Computed values

[WC] ordered InTe0.75S0.25 (space group Pm) (remark: doubtful: it includes the strain energy of another functional's geometry): mixing enthalpy with respect to Pnnm InS and Pnnm InTe = 31.95 meV per atom